DFT results

Crystal, Symmetry, Case, Method, Result
cubic Y₂O₃, "Ia-3, #206", "nearest-neighbor Va_Y–N_O pair, charge +2, on the Y site with 6 O at 2.25 to 2.33 Å, atom: N with 2 O at 1.27 Å and 2 Y at 3.10 to 3.13 Å, part of the defect", r2SCAN, net Bader charge on N in the ground state 0.57 e
β-Si3N4, P63/m, "Si on N's site next to Si on N's site, charge -2, on the N site with 3 Si at 1.73 to 1.74 Å, atom: N with 3 Si at 1.71 to 1.77 Å, 2.9 Å from the defect", r2SCAN, net Bader charge on N in the ground state -2.33 e; change in N Bader charge relative to the perfect crystal -0.02 e